Computed values

## monoclinic H3Li3N2 (space group Pm), neutral N-site vacancy (V_N) (4-fold site), 32-atom cell, from the pure elements
LDA results
remark: doubtful: it includes the strain energy of another functional's geometry
E_form: 3.40 eV

## CoPt4Ni3Si8 (space group Pm), neutral Pt vacancy (site 1 of 4), 32-atom cell, from the pure elements
LDA results
remark: doubtful: it includes the strain energy of another functional's geometry
E_form: 2.43 eV

## cubic NbTiV4 (space group F-43m), neutral antisite vanadium on the Nb sublattice, 24-atom cell, from the pure elements
r2SCAN results
E_form: 0.52 eV

## trigonal Mg3MnN3 (space group P-3), neutral Mg interstitial (Mg_i), 42-atom cell, from the pure elements
HSE06 results
remark: doubtful: it includes the strain energy of another functional's geometry
E_form: 2.32 eV

## tetragonal Cr3Ga2Mn (space group P4mm), neutral antisite Cr on the Mn sublattice (Cr_Mn), 24-atom cell, from the pure elements
MACE-MPA-0 (machine-learned potential) results
E_form: 0.27 eV

## TlCr5S8 (space group C2/m), neutral S vacancy (site 3 of 4), 28-atom cell, from the pure elements
r2SCAN+rVV10 results
remark: not the ground state; doubtful: it includes the strain energy of another functional's geometry
E_form: 3.06 eV

## hexagonal CaCu6Mg6 (space group P6/mmm), neutral Mg-site vacancy (V_Mg) (15-fold site), 39-atom cell, from the pure elements
PBEsol results
remark: doubtful
E_form: 1.70 eV

## tetragonal BaGe2LaRu2 (space group P4mm), neutral Ge-site vacancy (V_Ge) (site 1 of 2), 24-atom cell, from the pure elements
PET-OMAD-S (machine-learned potential) results
E_form: 3.32 eV

## WMo2O8, neutral Mo vacancy in a sheet, 33-atom cell, from the pure elements
PBEsol results
remark: doubtful: a missing or small moment may come from starting with too little spin, or none
E_form: 8.62 eV

## KAgC2 (space group P4/mmm), neutral K interstitial, 32-atom cell, from the pure elements
MACE-MPA-0 (machine-learned potential) results
E_form: -0.51 eV

## monoclinic Ge3Se2TeY6 (space group C2/m), neutral Se-site vacancy (V_Se), 36-atom cell, from the pure elements
r2SCAN+D3(BJ)-ATM results
E_form: 5.12 eV

## orthorhombic Al3As4Ga2P (space group Imm2), neutral Ga-site vacancy (V_Ga) (next to 4 As), 30-atom cell, from the pure elements
r2SCAN+D3(BJ) results
E_form: 4.30 eV

## orthorhombic lithium sulphate (space group Cmcm), neutral Li-site vacancy (V_Li) (4-fold site), 42-atom cell, from the pure elements
MACE-MPA-0 (machine-learned potential) results
E_form: 3.92 eV

## trigonal Nb2PtS8Ti (space group P3m1), neutral antisite Pt on the S sublattice (Pt_S) (site 2 of 8), 36-atom cell, from the pure elements
rVV10 results
E_form: 2.10 eV

## SiTe3Y, neutral Si-site vacancy (V_Si) in a sheet, 40-atom cell, from the pure elements
r2SCAN results
E_form: 3.45 eV

## tetragonal AlGa6Sn (space group P4/mmm), neutral Ga-site vacancy (V_Ga) (next to 4 Al and 8 Ga), 32-atom cell, from the pure elements
HSE06 results
remark: doubtful: it includes the strain energy of another functional's geometry
E_form: 0.03 eV

## orthorhombic Co4Pt2TaTi (space group Pmm2), neutral Co-site vacancy (V_Co) (site 1 of 4), 32-atom cell, from the pure elements
r2SCAN results
remark: doubtful
E_form: 1.70 eV

## triclinic C6Hf2MoTa5 (space group P1), neutral antisite Mo on the Hf sublattice (Mo_Hf) (site 2 of 2), 28-atom cell, from the pure elements
MS-B86bl results
remark: doubtful: it includes the strain energy of another functional's geometry
E_form: 2.00 eV

## monoclinic Mo2Ta2W3 (space group C2/m), neutral Ta-site vacancy (V_Ta), 28-atom cell, from the pure elements
r2SCAN results
E_form: 3.92 eV

## tetragonal Ag3CuIn8 (space group P422), neutral antisite Cu on the Ag sublattice (Cu_Ag) (site 1 of 3), 24-atom cell, from the pure elements
PET-OMAD-S (machine-learned potential) results
E_form: 0.08 eV

## monoclinic CaPPt3 (space group C2/m), neutral Pt-site vacancy (V_Pt) (12-fold site), 30-atom cell, from the pure elements
HSE06 results
remark: doubtful: it includes the strain energy of another functional's geometry
E_form: 1.56 eV

## hexagonal Ni6TaZn (space group P-6m2), neutral antisite Zn on the Ni sublattice (Zn_Ni) (site 1 of 2), 24-atom cell, from the pure elements
HSE06 results
remark: doubtful: it includes the strain energy of another functional's geometry
E_form: 0.10 eV

## tetragonal CuNb5Pt4 (space group P4/mmm), neutral Nb-site vacancy (V_Nb) (site 3 of 3), 40-atom cell, from the pure elements
r2SCAN+SOC results
remark: doubtful: it includes the strain energy of another functional's geometry
E_form: 2.43 eV

## SrIrGe3 (space group I4mm), neutral Ge vacancy (5-fold site), 25-atom cell, from the pure elements
PET-OMat-S (machine-learned potential) results
E_form: 1.90 eV

## monoclinic PbRb2S4Th (space group P2/m), neutral antisite Pb on the Th sublattice (Pb_Th), 32-atom cell, from the pure elements
r2SCAN+rVV10 results
E_form: 6.94 eV

## monoclinic Al2As6Ga3In (space group Pm), neutral antisite As on the Ga sublattice (As_Ga) (site 1 of 3), 48-atom cell, from the pure elements
optB88-vdW results
remark: doubtful: it includes the strain energy of another functional's geometry
E_form: 1.87 eV

## SbScSe2Te, neutral Te-site vacancy (V_Te) (next to 3 Sb) in a sheet, 30-atom cell, from the pure elements
LDA results
remark: doubtful: it includes the strain energy of another functional's geometry
E_form: 1.55 eV

## tetragonal Ba2Ga4MgZn3 (space group P-4m2), neutral Ba interstitial (Ba_i), 30-atom cell, from the pure elements
r2SCAN+SOC results
remark: doubtful: it includes the strain energy of another functional's geometry
E_form: 3.17 eV

## tetragonal GaGe4Rh3Y2 (space group P-4m2), neutral antisite Ga on the Rh sublattice (Ga_Rh) (5-fold site), 30-atom cell, from the pure elements
HSE06 results
remark: doubtful: it includes the strain energy of another functional's geometry
E_form: 1.21 eV

## triclinic InNaSb (space group P1), neutral Na interstitial (Na_i), 36-atom cell, from the pure elements
SCAN+rVV10 results
remark: doubtful: it includes the strain energy of another functional's geometry
E_form: -0.63 eV

## InAl9Sb10 (space group P1), neutral Al vacancy (site 3 of 9), 40-atom cell, from the pure elements
PET-OMat-S (machine-learned potential) results
E_form: 2.32 eV

## trigonal SSb3Te2 (space group P-3m1), neutral Sb-site vacancy (V_Sb) (site 2 of 3), 48-atom cell, from the pure elements
PET-OMat-S+D3(BJ) (machine-learned potential) results
E_form: 0.73 eV